compound & system & theory & remark & thermodynamic charge-state transition energy (+2/+1) from the valence band top of InAs [eV] & E$_{C}$ − E$_{t}$ (+2/+1, InAs) [eV] & defect level (+2/+1) above E$_{V}$ of a-Al$_{2}$O$_{3}$ [eV] & conduction band minimum of amorphous Al$_{2}$O$_{3}$ minus the (+2/+1) charge transition level [eV] & thermodynamic charge-state transition energy (+2/0) from the valence band top of InAs [eV] & E$_{C}$ − E$_{t}$ (+2/0, InAs) [eV] \\
\hline
O-vacancy defect close to the Al$_{2}$O$_{3}$-on-InAs(001) interface (InAs termination: In) & 4.5 Å into the amorphous Al2O3 from interface 2, the lower cation-terminated (001) face of InAs against Al2O3, at a site bonded to 3 Al & HSE06 hybrid DFT & one site in one model; one charge is only metastable; includes a wider rearrangement of the stack; a nearby site is lower; a lower state of another sort isn't counted; a lower structure may be missing; this method missed its lab check & 2.81 & -2.56 & 4.84 & 0.60 & 1.58 & -1.34 \\